| Compound | Space group | Case | experiment | Method | Result |
|---|---|---|---|---|---|
| TlCdBr3 | Pnma, orthorhombic | - | - | PBE | density 5.71 g/cm³; energy above competing phases 0 meV/atom; cohesive energy 2.26 eV/atom |
| LiMgGa2 | I4/mmm | - | - | r2SCAN | density 4.21 g/cm³; cohesive energy 2.47 eV/atom; states at Fermi level 0.28 per eV per atom |
| SrMn3O6 | R3, rhombohedral | - | - | r2SCAN | density 5.23 g/cm³; energy above competing phases 92 meV/atom; cohesive energy 5.12 eV/atom |
| PtTeCl | P-1 | no spin | - | r2SCAN+D4 | density 7.84 g/cm³ |
| BiO2 | C2/c | - | - | r2SCAN+rVV10 | density 9.54 g/cm³; energy above competing phases -13 meV/atom; cohesive energy 3.92 eV/atom |
| La2YGe6 | Cmmm, orthorhombic | - | - | r2SCAN | density 6.37 g/cm³; energy above competing phases 70 meV/atom; cohesive energy 4.59 eV/atom; states at Fermi level 0.33 per eV per atom |
| chromium(III) vanadate (CrVO4) | I4_1md, tetragonal | - | - | r2SCAN+U+rVV10 | density 4.76 g/cm³; energy above competing phases 30 meV/atom |
| LaMg2Ag | R-3m, rhombohedral | - | - | r2SCAN | density 4.96 g/cm³; energy above competing phases 48 meV/atom; cohesive energy 2.75 eV/atom; states at Fermi level 0.80 per eV per atom |
| KBaMg3As3 | Pmmn, orthorhombic | - | - | r2SCAN+rVV10 | density 3.64 g/cm³; energy above competing phases 48 meV/atom; cohesive energy 3.22 eV/atom |
| γ-tantalum oxide nitride | - | - | - | r2SCAN | density 8.68 g/cm³; energy above competing phases 42 meV/atom; cohesive energy 7.33 eV/atom |
| LiLa2RuO6 | P21/c | - | - | r2SCAN | density 6.52 g/cm³; energy above competing phases -50 meV/atom; cohesive energy 5.98 eV/atom |
| orthorhombic EuNiO3 perovskite | - | - | - | PBE | density 7.81 g/cm³; energy above competing phases -8 meV/atom; cohesive energy 5.06 eV/atom; states at Fermi level 1.43 per eV per atom |
| Ca4CoO5 | R-3m, rhombohedral | - | - | r2SCAN+rVV10 | density 3.93 g/cm³; energy above competing phases 59 meV/atom; cohesive energy 5.62 eV/atom |
| CrB-type niobium monoboride | - | - | density 7.57 g/cm³ (δ, orthorhombic, theoretical density) | r2SCAN | density 7.54 g/cm³; energy above competing phases -49 meV/atom; cohesive energy 7.16 eV/atom; states at Fermi level 0.23 per eV per atom |
| Ti3Co20B6 | Fm-3m, cubic | - | - | r2SCAN | density 8.05 g/cm³; energy above competing phases 77 meV/atom; cohesive energy 5.29 eV/atom; states at Fermi level 0.58 per eV per atom |
| VCo3Be2 | P-3m1, trigonal | - | - | PBEsol | density 7.17 g/cm³; states at Fermi level 0.33 per eV per atom |
| V4SeS3 | Pmm2, orthorhombic | - | - | r2SCAN | density 4.81 g/cm³; energy above competing phases 13 meV/atom; cohesive energy 5.00 eV/atom |
| hexavanadium tridecaoxide (V6O13) | C2/m, monoclinic | - | density 3.92 g/cm³ | r2SCAN | density 3.49 g/cm³; energy above competing phases 78 meV/atom; cohesive energy 5.93 eV/atom; states at Fermi level 0.35 per eV per atom |
| HfTaV3W | P6_3mc, hexagonal | - | - | r2SCAN | density 12.04 g/cm³; cohesive energy 6.16 eV/atom; states at Fermi level 0.92 per eV per atom |
| CaAgBr3 | P-3m1, trigonal | - | - | optB86b-vdW | density 4.26 g/cm³; energy above competing phases 21 meV/atom |
| YCo2B2 | I4/mmm | - | - | PBE | density 6.40 g/cm³; energy above competing phases -61 meV/atom; cohesive energy 5.92 eV/atom; states at Fermi level 0.32 per eV per atom |
| CaH(BH4) | R3, rhombohedral | - | - | r2SCAN | density 1.45 g/cm³; energy above competing phases 44 meV/atom; cohesive energy 3.27 eV/atom |
| MnRuF6 | P-1, triclinic | - | - | r2SCAN | density 4.34 g/cm³; energy above competing phases -18 meV/atom; cohesive energy 4.22 eV/atom |
| NiMnI | P4/nmm | - | - | r2SCAN+rVV10 | density 6.35 g/cm³; energy above competing phases 520 meV/atom; cohesive energy 3.28 eV/atom; states at Fermi level 0.36 per eV per atom |